DFT results

W4Cr3 in C2/m was studied in DFT-PBEsol, where its mean Cr-site bond distance (CN = 8) equals 2.624 Å.

monoclinic WCr7 in P2/m, no. 10 was studied in DFT-PBEsol, where its mean Cr-site bond distance (CN = 8) equals 2.480 Å.